DFT results

DD-PBE0 on HSE06 geometries gives a Re-for-Sn substitution in cassiterite (tin dioxide) (charge +2, spin 1/2, about D2h symmetry) a net spin on all the O atoms of 0.17 electrons, a net spin on all the Re atoms of 0.77 electrons and a net spin on all the Sn atoms of 0.06 electrons.

r2SCAN+rVV10 predicts that a hexagonal wurtzite Al₀.₆₇Sc₀.₃₃N(0001) slab between the Ti-terminated (111) surfaces of two TiN electrodes shorted together (8 cation planes thick, ordered alloy with zigzag chains of the rarer cation, rock-salt TiN strained to fit the film, single domain, with In in place of all the outermost cations at its top interface, polarized away from the top interface, at the interface that the polarization points away from) (remark: not checked against measurements; the electrode is strained by up to 5.6%; an interface reacted) has a distance from the film's outermost cations to the electrode's first plane of 3.28 Å, a buckling of the electrode's first plane of 0.14 Å, a Bader charge of the nearer half of the electrode of 12.91 e/nm², a mean Bader charge of the film's outermost N of -1.48 e and a greatest height of the film's N beyond its outermost cations of 2.22 Å.

r2SCAN gives silver at the coincidence-lattice interface between the (111) face of Cu and the (110) face of W (area per solute 1.11 nm², surface cell ratio 10:8, relative rotation 5.3°, residual W strain -0.3% / -2.3%) (remark: this method missed its lab check; an idealized interface, with no sites tried inside the W; the conductor would break within itself first) a Rice-Wang change in the work of separation per solute atom (negative if embrittling) (solute on the Cu fracture surface) of -0.53 eV and a change in the work of separation per area (solute on the Cu fracture surface) of -0.08 J/m².

r2SCAN predicts that an O atom (bonded to 2 In and 2 Zn at 1.98 to 2.18 Å) in amorphous In-Zn oxide (In:Zn = 1:5) (defect-free, quenched sample 4) (remark: such values missed their lab check; a learned potential made the glass) has a quadrupole coupling C_Q of ¹⁷O of 2.73 MHz and a field-gradient asymmetry η of 0.35.

r2SCAN ΔSCF on r2SCAN+rVV10 geometries gives a surface Ga atom (bonded to 3 N, and to O of the adsorbate; level with the adsorbate-free surface's top heavy atom) beside intact adsorbed O3 on bare, unpassivated (101̄0) GaN (at a coverage of 1.01/nm²) (remark: its lab check passed, but had no case like this; at best metastable, as a reacted form is lower) a core-level Ga 2p3/2 binding-energy shift (relative to the substrate's own line) of 0.45 eV, an initial-state part of the Ga 2p3/2 shift (relative to the substrate's own line) of 0.14 eV and a final-state (screening) part of the Ga 2p3/2 shift (relative to the substrate's own line) of 0.31 eV.

LAK + Landauer transport predicts that Mg at the Σ3 (112)[1-10] symmetric tilt grain boundary in fcc Rh (substituting for Rh, 5.65 solute atoms per nm²) (remark: the same calculation in r2SCAN missed its lab check on pure metals' clean boundaries; the solute changed the boundary's structure; may not be converged) has a specific resistance added to the clean boundary's of 0.253 fΩ m², a specific resistance of 0.600 fΩ m², a mean electron reflection probability of 58.4 % and a Landauer conductance per area of 0.9719 ×10¹⁵ S/m².

collision-limit rate theory on PW6B95-D3(BJ)//ωB97X-D3(BJ) gives the gas-phase ligand exchange ScCp2Cl + Zn(C2H5)2 → Sc(C2H5)Cp2 + Zn(C2H5)Cl (remark: not checked against measurements; no saddle was found, and the real rate may be far lower) a log10 of an upper bound on the rate constant in cm³ molecule⁻¹ s⁻¹ (100 °C, high-pressure limit) of -18.5, a log10 of an upper bound on the rate constant in cm³ molecule⁻¹ s⁻¹ (200 °C, high-pressure limit) of -16.7, a log10 of an upper bound on the rate constant in cm³ molecule⁻¹ s⁻¹ (300 °C, high-pressure limit) of -15.5 and a log10 of an upper bound on the rate constant in cm³ molecule⁻¹ s⁻¹ (400 °C, high-pressure limit) of -14.7.

rev-vdW-DF2 predicts that SiCl adsorbed on Ni-terminated δ-Ni2Si(100) (axes b < a < c) precovered with 9.6 SiCl per nm² (1.05 nm² surface supercell) (remark: this method missed its lab check on clean surfaces; the surface itself rearranges; the layer rearranges into a higher form than its reference, and a lower one may exist; an adsorbed state may be short-lived) has a formation energy (against SiH4(g), HCl(g) and H2(g)) of 1.17 eV and a change in adsorption energy from the clean surface (positive if weaker) of 2.92 eV.